| Compound | Space group | experiment | Functional | Result |
|---|---|---|---|---|
| CaGa2TiO6 | R3 | - | r2SCAN | theoretical density 5.031 g cm⁻³; mean nearest-neighbour distance 1.961 Å; unit cell dimension a 5.185 Å; c 13.75 Å; average Ga-site bond length (6 nearest neighbors) 2.008 Å |
| As3Se2 | R-3m | - | PBEsol | theoretical density 5.946 g cm⁻³; mean nearest-neighbour distance 2.600 Å; unit cell dimension a 3.680 Å; c 27.35 Å; average As-site bond length (6 nearest neighbors) 2.765 Å |
| stannic selenide | I4/mmm | SnSe2 (trigonal, P-3m1): density = 6.01 g/cm³ | rVV10 | theoretical density 5.864 g cm⁻³; mean nearest-neighbour distance 2.924 Å; unit cell dimension a 4.049 Å; c 19.11 Å; average first-shell bond length around the Se site 2.914 Å |
| In2S2Te | R3m | - | r2SCAN+rVV10 | theoretical density 5.556 g cm⁻³; mean nearest-neighbour distance 2.713 Å; unit cell dimension a 3.910 Å; average In-site bond length (6 nearest neighbors) 2.765 Å |
| Hf3W3Ge2Si | P-62m | - | r2SCAN | theoretical density 13.87 g cm⁻³; mean nearest-neighbour distance 2.634 Å; unit cell dimension a 7.114 Å; c 3.444 Å; average Hf-site bond length (13 nearest neighbors) 2.992 Å |
| Ti2LaKO6 | Imm2 | - | HSE06 | theoretical density 5.203 g cm⁻³; mean nearest-neighbour distance 2.036 Å; unit cell dimension a 5.505 Å; b-axis lattice constant 7.761 Å; c 5.523 Å; average Ti-site bond length (6 nearest neighbors) 1.959 Å |
| ordered HgS0.4Te0.6 | Imm2 | - | r2SCAN | theoretical density 7.681 g cm⁻³; unit cell dimension a 4.465 Å; c 6.285 Å; average Hg-site bond length (4 nearest neighbors) 2.739 Å |
| PbCaAg2Br6 | R3 | - | r2SCAN | theoretical density 5.064 g cm⁻³; mean nearest-neighbour distance 2.859 Å; unit cell dimension a 7.306 Å; c 20.05 Å; mean separation ⟨d⟩ between silver and its 6 closest neighbors 2.901 Å |